{"compound": "Al2Ga3P5 (100) surface", "space_group": "Imm2, #44", "system": "7.7 Å thick film", "method": "TPSS", "EA [eV]": 4.13}
{"compound": "NbSrNO2 (100) surface", "space_group": "I4cm, #108", "system": "8.3 Å thick film", "method": "DFT (PBEsol)", "EA [eV]": 3.14}
{"compound": "ZnSe (100) surface", "space_group": "Pmmn, #59", "system": "8.0 Å thick film", "expt.": "ZnSe (cubic, F-43m): electron affinity 4.09 eV", "method": "HSE03", "EA [eV]": 3.69}
{"compound": "KHO (010) surface", "space_group": "P2_1/c, #14", "system": "7.9 Å thick film", "method": "optB88-vdW", "EA [eV]": 0.63}
{"compound": "VNa2KO4 (100) surface", "space_group": "I-42m, #121", "system": "8.6 Å thick film", "method": "r2SCAN meta-GGA", "EA [eV]": 2.59}
{"compound": "CaLi2I4 (110) surface", "space_group": "C2/m, #12", "system": "4.3 Å thick film", "method": "r2SCAN meta-GGA", "EA [eV]": 2.38}
{"compound": "CdGeBr4", "space_group": "C2/m, #12", "system": "nanosheet, 2 ML", "method": "rev-vdW-DF2", "EA [eV]": 4.24}
{"compound": "CoSrO6At (11-20) surface", "space_group": "P312, #149", "system": "5.2 Å thick film", "method": "HSE06 hybrid DFT", "EA [eV]": 4.68}
{"compound": "Mo2SeS3", "space_group": "Pm, #6", "system": "nanosheet, 2 ML", "method": "rev-vdW-DF2", "remark": "doubtful", "EA [eV]": 4.82}
{"compound": "SrHOBr (010) surface", "space_group": "C2/m, #12", "system": "4.2 Å thick film", "method": "MS1", "EA [eV]": 1.37}
{"compound": "VBaF6 (11-20) surface", "space_group": "R-3, #148", "system": "3.7 Å thick film", "method": "DFT (PBEsol)", "EA [eV]": 5.29}
{"compound": "AlYCO (11-20) surface", "space_group": "R-3m, #166", "system": "6.9 Å thick film", "method": "HSEsol", "EA [eV]": 1.71}
{"compound": "Cd4SSe3 (010) surface", "space_group": "C2/m, #12", "system": "3.9 Å thick film", "method": "DFT-LDA", "EA [eV]": 4.47}
{"compound": "ZrO2", "space_group": "Pca21", "system": "(110) surface, 7.3 Å film", "expt.": "ZrO2 (phase not stated): electron affinity 2.07 eV", "method": "r2SCAN+D3(BJ)-ATM", "EA [eV]": 1.92}
{"compound": "Hg2MgSSe2 (100) surface", "space_group": "Cmc2_1, #36", "system": "12.7 Å thick film", "method": "HSE06 hybrid DFT", "EA [eV]": 4.43}
{"compound": "ZrHf3Se6Te2", "space_group": "Cm, #8", "system": "nanosheet, 2 ML", "method": "HISS+SOC", "EA [eV]": 4.86}
{"compound": "ZrBr2 (10-11) surface", "space_group": "R-3, #148", "system": "14.5 Å thick film", "method": "HSEsol+SOC", "EA [eV]": 4.30}
{"compound": "LaCaAsSe (11-20) surface", "space_group": "R3m, #160", "system": "8.6 Å thick film", "method": "HSE06 hybrid DFT", "EA [eV]": 2.74}
{"compound": "VInO4", "system": "(001) slab, around 7 Å in thickness", "method": "DFT (PBEsol)", "EA [eV]": 4.84}
{"compound": "V3Sc2O8 (100) surface", "space_group": "C2/m, #12", "system": "14.9 Å thick film", "method": "HSE06 hybrid DFT", "EA [eV]": 1.00}
{"compound": "MgNaRbO2", "system": "(001) slab, approximately 9 Å thick, indexed in the ordered unit cell, with K on the outermost Rb sites", "method": "r2SCAN meta-GGA", "EA [eV]": 1.51}
{"compound": "Al5PSb4", "space_group": "I-4", "system": "(100) surface, 19.0 Å film", "method": "HSE06 hybrid DFT", "EA [eV]": 4.29}
{"compound": "Ag2HgSiSeTe3", "space_group": "Cm", "system": "(010) surface, 4.4 Å film", "method": "r2SCAN meta-GGA", "EA [eV]": 3.65}
{"compound": "FeLaF6 (001) surface", "space_group": "Fm-3m, #225", "system": "4.3 Å thick film", "method": "HSE06 hybrid DFT", "EA [eV]": 3.94}
{"compound": "ZnCsBr3 (001) surface", "space_group": "C2/m, #12", "system": "11.6 Å thick film", "method": "GAM", "EA [eV]": 2.40}
{"compound": "Nb2Te3 (010) surface", "space_group": "P2_1/m, #11", "system": "5.4 Å thick film", "method": "HSE12s", "remark": "doubtful: this k-mesh is coarse for a metal", "EA [eV]": 4.39}
{"compound": "InKSbH (11-20) surface", "space_group": "R3m, #160", "system": "11.3 Å thick film", "method": "MS-PBEl", "EA [eV]": 2.48}
{"compound": "Sn4AuRb3 (001) surface", "space_group": "Pmmn, #59", "system": "13.1 Å thick film", "method": "r2SCAN+D3(BJ)", "EA [eV]": 3.00}
{"compound": "AlP3 (10-11) surface", "space_group": "R-3m, #166", "system": "10.2 Å thick film", "method": "DFT (PBEsol)", "EA [eV]": 4.06}
{"compound": "Ag2SnS2Se", "space_group": "Cmc21", "system": "(100) surface, 12.2 Å film", "method": "r2SCAN meta-GGA", "EA [eV]": 4.38}
{"compound": "V2Co2O7 (110) surface", "space_group": "C2/m, #12", "system": "9.8 Å thick film", "method": "r2SCAN+rVV10", "EA [eV]": 5.18}
{"compound": "Sc2KRbAs2O (100) surface", "space_group": "I4mm, #107", "system": "8.7 Å thick film", "method": "r2SCAN+D3(BJ)-ATM", "EA [eV]": 1.58}